formula & symmetry & system & method & result \\
\hline
Rb$_2$K$_2$AgAuP$_2$ & Pm & (010)-plane biaxial strain: -1.5% & PBEsol & energy relative to the unstrained cell 2.067 meV/atom; mean in-plane stress, positive in tension -0.761 GPa \\
Lu$_2$S$_3$ & Pnma & uniaxially strained by +1% along [001] & PET-OMat-S (machine-learned potential) & energy relative to the unstrained cell 0.462 meV/atom; uniaxial stress, positive in tension 0.722 GPa \\
LiIr2AgO6 & R3 & +2% uniaxial strain along [11-20] & MACE-MPA-0 (machine-learned potential) & energy relative to the unstrained cell 1.812 meV/atom; uniaxial stress, positive in tension 2.684 GPa \\
Fe3B & I-42m & +1.5% biaxial strain in the (001) plane & PET-OMat-S (machine-learned potential) & energy relative to the unstrained cell 4.452 meV/atom; mean in-plane stress, positive in tension 4.857 GPa \\
corundum-type Ga$_2$O$_3$ & - & under +6.75% shear between [11$\bar{2}$0] and [1$\bar{1}$00] & PET-OMat-S (machine-learned potential) & energy relative to the unstrained cell 13.82 meV/atom; shear stress 6.513 GPa \\
Al2TiO5 & Pnnm & +1% biaxial strain in the (010) plane & rigid-ion Morse (force field) & energy relative to the unstrained cell 1.618 meV/atom; mean in-plane stress, positive in tension 2.203 GPa \\
BaTi$_2$AlO$_6$ & Cm & uniaxially strained by -1% along [001] & MACE-MPA-0 (machine-learned potential) & energy relative to the unstrained cell 0.960 meV/atom; uniaxial stress, positive in tension -2.716 GPa \\
ZnGa$_2$SnO$_6$ & R3 & uniaxially strained by +1% along [11$\bar{2}$0] & PET-MAD-S 1.6 (machine-learned potential) & energy relative to the unstrained cell 0.766 meV/atom; uniaxial stress, positive in tension 2.382 GPa \\